First-principles data

## bare W(110) versus amorphous SiO2 with 4.1 OH per nm², initial uptake of tetraisopropoxohafnium after the inhibitor acetylacetone (enol) (100 Pa; a full layer wherever it stays), precursor at 10 Pa
transition-state theory on r2SCAN+rVV10 (no better than guessing on published processes) results
remark: this method missed its lab check on sticking probabilities; first steps on ideal surfaces, not a film's selectivity; one patch of a glass that a learned potential made; the slab has a lower form; this approach missed its lab check on selectivity; uptake on W(110) may be too high
orders of magnitude by which uptake on W(110) is faster than on SiO2 at 150 °C: -24.1
orders of magnitude by which uptake on W(110) is faster than on SiO2 at 250 °C: -21.4
orders of magnitude by which uptake on W(110) is faster than on SiO2 at 350 °C: -19.6